LAK on r2SCAN geometries run on a-InGaZnO₄ at a low density of 4.75 g/cm³, Zn atom (bonded to 3 O; 3.58 Å from the defect) at interstitial H (charge -1; as a hydroxyl; nearest metals Zn at 2.4 Å, In at 2.7 Å, In at 2.8 Å, Zn at 2.9 Å and In at 2.9 Å) (remark: such values missed their lab check; a learned potential made the glass; metals trap two of the electrons, and in HSE06 such forms are almost never as stable as charge +1; includes a lasting rearrangement of the glass) finished: ⁶⁷Zn C_Q = 53.9 MHz